Calculated properties

hcp Ru (space group P63/mmc), at 4 GPa by r2SCAN → electronic DOS in a window of about ±0.2 eV centered on the Fermi energy 0.782 states/eV per atom